{"compound": "Li₂CsSeCl", "space_group": "I4mm", "method": "r2SCAN meta-GGA", "formation energy [eV per atom]": -1.7}
{"compound": "NbLuSe₄", "space_group": "C2/c", "method": "DFT-LDA", "remark": "doubtful: it includes the strain energy of another functional's geometry", "formation energy [eV per atom]": -1.0}
{"compound": "InHf₂O", "space_group": "R3m", "method": "DFT-LDA", "formation energy [eV per atom]": -1.5}
{"compound": "NbLi₃O₄", "space_group": "I-42m", "method": "DFT (PBEsol)", "formation energy [eV per atom]": -2.4}